DFT results

Formula  Case  Functional  Activation entropy at 298 K and 1 bar (from separated reactants, singlet path) [J/(mol K)]  Zero-point contribution to the activation enthalpy (from separated reactants, singlet path) [kJ/mol]
the gas-phase reaction MoOF4 + cyclo[OSiH2OSiH2OSiH2] → MoO(OSiH2OSiH2OSiH2F)F3  second reactant: a molecular model of a siloxane ring of three Si; surface modeled: silica  ωB97X-D3(BJ) (ωB97X-V for some structures)  -170.4  2.7